First-principles data

Q: What does r2SCAN give for tetragonal CaLiSi in P4/nmm, No. 129?
A: The D(E) averaged from about 0.2 eV below to about 0.2 eV above E_F is 0.434 states/eV per atom.

Q: What does WC give for trigonal Zn2SeTe in P3m1, No. 156?
A: The m_h* (harmonic average over directions) is 0.160 mₑ.

Task: estimate the PBE+D3(BJ) result for trigonal Nb2W2S3Se5 in P3m1, No. 156.
Answer: ΔE_f -0.82 eV/atom

Task: estimate the PBEsol result for BaSrTi2O6 in Fm-3m (+3% uniaxial strain along [111], other dimensions held) (remark: without LO-TO splitting).
Answer: highest phonon wavenumber at q = 0 (without LO–TO splitting) 751 cm⁻¹